Computed values

| Formula | Symmetry | Case | Method | Remark | Static relative permittivity | measured |
|---|---|---|---|---|---|---|
| Ca2Ta2O7 | Fd-3m | at 5 GPa | r²SCAN | - | 50.5 | Ca2Ta2O7 (monoclinic weberite polytype) at ambient pressure: static permittivity 22.6 (ceramic, microwave frequency, corrected for porosity) |
| Na2ZnSnSe3S | Cm | - | GGA-PBEsol | doubtful | 8.3 | - |
| monoclinic Ga2SeTeS | No. 9 | - | r²SCAN | - | 10.6 | - |
| monoclinic Al3InSi2S2 | No. 5 | - | GGA-PBEsol | - | 14.2 | - |
| monoclinic BiGaO3 | No. 8 | - | GGA-PBEsol | - | 48.5 | - |
| orthorhombic CaMgO2 | No. 59 | +0.8% (001) biaxial strain | r²SCAN+D3(BJ)-ATM | - | 39.2 | - |
| BTaO4 | F-43m | - | r²SCAN | - | 4.8 | - |
| alpha-rhombohedral B | - | -1.2% (0001) biaxial strain | r²SCAN+D4 | - | 9.2 | unstrained B (β-rhombohedral, R-3m): static permittivity 10.6 |
| monoclinic K2CaMg2Te4 | No. 12 | - | GGA-PBEsol | - | 10.6 | - |
| monoclinic Li2HF | No. 12 | - | GGA-PBEsol | - | 9.8 | - |
| orthorhombic ordered Mg0.75Cd0.25O | No. 47 | - | r²SCAN | - | 16.2 | - |
| orthorhombic SrPdO3 | No. 63 | - | r²SCAN | doubtful | 15.0 | - |
| BaGa2SeSTe2 | Ama2 | - | GGA-PBEsol | doubtful | 12.0 | - |
| tetragonal ScGe2TaO8 | No. 119 | - | GGA-PBEsol | - | 16.7 | - |
| monoclinic Na2SrBr4 | No. 12 | - | r²SCAN+D3(BJ)-ATM | - | 5.6 | - |
| orthorhombic Al5Sb3Se3 | No. 25 | - | GGA-PBEsol | doubtful | 11.1 | - |
| rhombohedral Ga3AlP2As2 | No. 160 | +2% (11-20) biaxial strain | r²SCAN | doubtful | 12.1 | - |
| monoclinic Cs2WO2S2 | No. 15 | -1.5% (001) biaxial strain | r²SCAN | - | 5.8 | - |
| Cd6TeS4Se | Cm | - | r²SCAN | - | 9.6 | - |
| monoclinic NaZrO3 | No. 12 | - | r²SCAN | - | 15.4 | - |
| Sr2ZnO2ClBr | I4mm | - | GAM | - | 12.7 | - |
| RbKHgTe | F-43m | - | GGA-PBEsol | - | 14.5 | - |
| orthorhombic Hf2ZrTiO8 | No. 35 | - | r²SCAN | - | 60.9 | - |
| Cd2ZnSe3 | Cc | - | r²SCAN | doubtful | 10.0 | - |